| crystal | symmetry | functional | result |
|---|---|---|---|
| BiAuH4 | Cmmm, No. 65 | revTPSS | electronic DOS in a window of about ±0.2 eV centered on the Fermi energy 0.234 states/eV per atom |
| ReMoS2Se2 | P-6m2, No. 187 | PBE+D3(BJ) | electronic DOS in a window of about ±0.2 eV centered on the Fermi energy 0.462 states/eV per atom; degree of spin polarisation around E_F 11.77 %; largest single-site spin moment (m_max) 0.371 μB |